LiMgCo12P8 (P-6m2) by PBEsol (remark: doubtful: it includes the strain energy of another functional's geometry) -> ΔE$_{mix}$ vs. P-6m2 MgCo$_{6}$P$_{4}$ and P-6m2 LiCo$_{6}$P$_{4}$ -1.439 meV atom⁻¹